First-principles data

Within DFT (PBEsol), one adsorbed ruthenium atom on the (10-10) surface of Ru (remark: functionals disagree on its spin) is found to have a distance to the closest Ru atom at the transition state for the easiest surface hop of 2.28 angstrom, a height above the topmost atom of the clean surface at the saddle point of the lowest-barrier hop of 1.43 angstrom, a Bader partial charge at the lowest-barrier hop's transition state of -0.05 e and an absolute value of the Hirshfeld-projected spin moment on the adatom, easiest-hop TS of 0.00 Bohr magnetons.